formula, space group, system, method, remark, γ_surf [J/m2]
(11-20)-oriented Bi2O6U surface, "P-3m1, trigonal", 5.8 Å film, DFT-PBEsol, -, 0.5
(11-20)-oriented AlBa2Pd6Sb surface, "R-3m, rhombohedral", 13.7 Å film, optB88-vdW, doubtful: it includes the strain energy of another functional's geometry, 0.8
(001)-oriented Au2La2Ni surface, "C2/m, monoclinic", 10.5 Å film, DFT-PBEsol, -, 0.9
(010)-oriented Ir5PtSc6 surface, "Cmmm, orthorhombic", 6.6 Å film, DFT-PBEsol, -, 2.0
(11-20)-oriented AuBaMgZn surface, "R3m, rhombohedral", 7.0 Å film, r2SCAN+SOC, -, 0.7
(010)-oriented C2MoN2Zr3 surface, "Cm, monoclinic", 8.0 Å film, TM, doubtful: it includes the strain energy of another functional's geometry, 2.9
(101)-oriented GeNSc3 surface, "P4/mbm, tetragonal", 3.5 Å film, MACE-MPA-0 (machine-learned potential), -, 1.4
(100)-oriented CN2Na2 surface, "C2/m, monoclinic", 9.5 Å film, rev-vdW-DF2, doubtful: it includes the strain energy of another functional's geometry, 0.7
(11-20)-oriented CaLa2O6Zr surface, "R-3, rhombohedral", 8.9 Å film, DFT-r2SCAN, -, 1.0
(100)-oriented ErGe2Mn2 surface, "I4/mmm, tetragonal", 7.8 Å film, DFT-r2SCAN, doubtful: the cell isn't fully relaxed, 1.3
Mg2Zn3S4Te, R3m, "(11-20) surface, 7.9 Å film", MACE-MPA-0+D3(BJ) (machine-learned potential), -, 0.5
ScHfTi2Sb2, I4mm, "(100) surface, 7.9 Å film", DFT-PBEsol, -, 1.7
(110)-oriented O2RbSc surface, "I-42d, tetragonal", 10.5 Å film, DFT-r2SCAN, -, 1.0
Ti3Fe4Ga, P4/mmm, "(110) surface, 10.3 Å film", DFT-r2SCAN, doubtful: it includes the strain energy of another functional's geometry, 2.2
(100)-oriented Pd2Zn5 surface, "P4/mbm, tetragonal", 13.1 Å film, DFT-r2SCAN, -, 1.3
(10-10)-oriented Au2La3Mg3Pd surface, "P-62m, hexagonal", 20.1 Å film, DFT-PBEsol, -, 1.1
Ga2Al3P5, C2, "(100) surface, 8.6 Å film", PET-OMAD-S+D3(BJ) (machine-learned potential), -, 1.8
(11-20)-oriented BaSb2Th surface, "R-3m, rhombohedral", 9.2 Å film, HISS, doubtful: it includes the strain energy of another functional's geometry, 0.8
(100)-oriented BCrO4 surface, "I-4, tetragonal", 4.6 Å film, PBEsol+U, -, 0.6
(110)-oriented Ba2SrZn surface, "P4mm, tetragonal", 11.4 Å film, vdW-DF2, doubtful: it includes the strain energy of another functional's geometry, 0.3
(100)-oriented SbVZr surface, "I4/mmm, tetragonal", 8.0 Å film, DFT-r2SCAN, -, 1.6
(11-20)-oriented AsBa2GaPt6 surface, "R-3m, rhombohedral", 6.7 Å film, DFT-PBEsol, -, 1.0
Zr4NiGa, P4/mcc, "(101) surface, 8.2 Å film", DFT (LDA), doubtful: it includes the strain energy of another functional's geometry, 1.9
Nb4RhPt3, P4/mmm, "(110) surface, 9.9 Å film", DFT-HSE06, doubtful: it includes the strain energy of another functional's geometry, 2.7
Ge3Si2C, P3m1, "(11-20) surface, 9.2 Å film", DFT-r2SCAN, -, 0.6
Ti4MnCo5, P4/mmm, "(110) surface, 6.2 Å film", SevenNet-0 (machine-learned potential), -, 1.5
(11-20)-oriented Ag2PdY3 surface, "P-3m1, trigonal", 5.0 Å film, DFT-PBEsol, -, 1.1
(10-10)-oriented Ca3Ge2In3Pd surface, "P-62m, hexagonal", 18.9 Å film, DFT-HSE06, doubtful: it includes the strain energy of another functional's geometry, 0.9
Cd2SnGeAs4, I-4, "(100) surface, 6.0 Å film", PET-OMAD-S (machine-learned potential), -, 0.5
(10-10)-oriented Ru2Y surface, "P6_3/mmc, hexagonal", 13.5 Å film, DFT-PBEsol, -, 2.1
(001)-oriented AlCo surface, "P2_13, cubic", 4.5 Å film, DFT-r2SCAN, doubtful: it includes the strain energy of another functional's geometry, 2.1
(110)-oriented InLi2Ni surface, "F-43m, cubic", 10.8 Å film, DFT-PBEsol, -, 1.0